formula & space group & case & theory & remark & γ_surf [J/m²] \\
\hline
Ca2Cu3Ge & P63/mmc & (10-10) surface, 13.8 Å film & GGA-PBEsol & - & 0.92 \\
InBa₂O₃F & P4/nmm & (100)-oriented surface, film thickness 10.4 Å & GGA-PBEsol & - & 0.73 \\
AlRhRuTi & F-43m & (110)-oriented surface, film thickness 8.5 Å & HSE06 & doubtful: it includes the strain energy of another functional's geometry & 2.83 \\
Al₃CuY₂ & P6₃/mmc & (10-10)-oriented surface, film thickness 14.3 Å & r2SCAN+D3(BJ)-ATM & - & 1.49 \\